DFT results

At the GGA-PBE level, orthorhombic Ba3Mg2Ta3Sb10 (Amm2, orthorhombic) shows a formation energy of -0.09 eV/atom. At the GGA-PBEsol level, tetragonal Cs2ZrF4Br2 (P4/mmm, tetragonal) shows a formation energy of -2.67 eV/atom. According to DFT-LDA, Ni3CuIn2 (P-6m2) has a formation energy of -0.02 eV/atom. According to PET-OMat-S (machine-learned potential), monoclinic ordered HgI0.25Cl1.75 (Pm, monoclinic) (remark: doubtful: it relaxed to a cell whose proportions differ from the given one's by over 8%) has a formation energy of -0.66 eV/atom. According to PBE+rVV10L, cubic CrGa4 (Im-3m, cubic) has a formation energy of -0.15 eV/atom. According to GGA-PBE, SrAgOF (P4/nmm) has a formation energy of -1.98 eV/atom. According to GGA-PBE, monoclinic TaW4 (C2/m, monoclinic) (remark: doubtful: it includes the strain energy of another functional's geometry) has a formation energy of -0.05 eV/atom. At the SevenNet-l3i5 (machine-learned potential) level, tetragonal YSc2GaN4 (I4/mmm, tetragonal) shows a formation energy of -1.35 eV/atom. According to PET-OMat-S+D3(BJ) (machine-learned potential), orthorhombic Pd3Nb2Se8 (Pbam, orthorhombic) has a formation energy of -0.59 eV/atom. According to GGA-PBE, cubic MnPd2Sb (Pm-3m, cubic) has a formation energy of -0.25 eV/atom. According to r²SCAN+rVV10, PbGe (F-43m) has a formation energy of 0.27 eV/atom. According to PET-MAD-S 1.6 (machine-learned potential), PbSiCSn (P3m1) has a formation energy of 0.77 eV/atom. According to PET-MAD-S 1.6 (machine-learned potential), rhombohedral B5N3P2 (R3m, rhombohedral) has a formation energy of -0.52 eV/atom. According to GGA-PBE, cubic ZnNiCo4S8 (F-43m, cubic) has a formation energy of -0.46 eV/atom. At the PBE+D3(BJ) level, In2AlP2Sb (P3m1) shows a formation energy of -0.17 eV/atom. In the lab, Ge2Sb2Te5 (layered tetradymite-like, P-3m1) shows a formation enthalpy of -96.16 kJ/mol (298 K, silver-saturated, extrapolated from 455-505 K, EMF of galvanic cells). According to PW91, triclinic GST225 (Ge2Sb2Te5) (P1, triclinic) (ordered P1 structure with 56% unlike-atom pairs) (remark: doubtful: it includes the strain energy of another functional's geometry) has a formation energy of -0.08 eV/atom.